Co2 Cu1 Hf2 Li1 Sn2 (space group R3m), temperature: 300, bands: hse06, carriers: holes, doping: 19
functional: perturbation theory (r2SCAN)
optical dielectric constant (AMSET input): 25.1

RbIn5Te8 (space group I-4m2), temperature: 600, bands: hse06, carriers: holes, doping: 19
functional: perturbation theory (r2SCAN)
optical dielectric constant (AMSET input): 7.7

SnGeTe2 (space group R3m), temperature: 600, bands: hse06, carriers: electrons, doping: 19
functional: perturbation theory (r2SCAN)
optical dielectric constant (AMSET input): 39.5

Bi2TeS2 (space group R3m)
functional: perturbation theory (r2SCAN)
optical dielectric constant (AMSET input): 15.0

ordered Mg0.75Cd0.25Sb2 (space group P1)
functional: perturbation theory (r2SCAN)
optical dielectric constant (AMSET input): 9.7

As1 Cu2 Na1 Se4 (space group I-42m), temperature: 600, bands: hse06, carriers: holes, doping: 19
functional: perturbation theory (r2SCAN)
optical dielectric constant (AMSET input): 11.9

LiTlTe2 (space group I-42d), temperature: 600, bands: hse06, carriers: holes, doping: 19
functional: perturbation theory (r2SCAN)
optical dielectric constant (AMSET input): 8.7

Ba2 C4 N2 Sr1 (space group P21/c), temperature: 900, bands: hse06, carriers: electrons, doping: 19
functional: perturbation theory (r2SCAN)
optical dielectric constant (AMSET input): 4.6

Hf3Ni3Sb4 (space group I-43d), temperature: 300, bands: hse06, carriers: electrons, doping: 19
functional: perturbation theory (r2SCAN)
optical dielectric constant (AMSET input): 28.1

Cd3 S1 Se2 (space group Cc)
functional: perturbation theory (r2SCAN)
optical dielectric constant (AMSET input): 6.2

S1 Se8 (space group P2/c), temperature: 600, bands: hse06, carriers: holes, doping: 19
functional: perturbation theory (r2SCAN)
optical dielectric constant (AMSET input): 8.5

La3Cu3Sb4 (space group I-43d)
functional: perturbation theory (r2SCAN)
optical dielectric constant (AMSET input): 21.7

Au1 Cu1 O2 (space group P21/c), temperature: 600, bands: hse06, carriers: holes, doping: 19
functional: perturbation theory (r2SCAN+U)
optical dielectric constant (AMSET input): 11.2

CuAuGaAlTe4 (space group I-4), temperature: 900, bands: hse06, carriers: holes, doping: 19
functional: perturbation theory (r2SCAN)
optical dielectric constant (AMSET input): 11.3

Pb1 S5 (space group P21/m), temperature: 300, bands: hse06, carriers: holes, doping: 19
functional: perturbation theory (r2SCAN)
optical dielectric constant (AMSET input): 9.5

Pb4 S1 Se1 Te2 (space group R-3m), temperature: 300, bands: hse06, carriers: electrons, doping: 19
functional: perturbation theory (r2SCAN)
optical dielectric constant (AMSET input): 19.2